Simulation summary

Ga on As's site near the interface of Al2O3 on cation-terminated In0.5Ga0.5As(001), 0.7 Å into the In0.5Ga0.5As from interface 2, the lower cation-terminated (001) face of In0.5Ga0.5As against Al2O3, at a site bonded to 2 Ga + 2 In by HISS (remark: one site in one model; one charge is only metastable; includes a wider rearrangement of the stack; not converged with the cell's size; its depth differs with its charge; the same calculation in HSE06 missed its lab check) -> transition level above valence band of In0.5Ga0.5As (0/-1) 1.24 eV, transition level above valence band of In0.5Ga0.5As (0/-2) 1.07 eV